Computed values

Q: What does WC give for Co₃Ti₂Si (space group P-3m1)?
A: The theoretical band gap is 0.00 eV.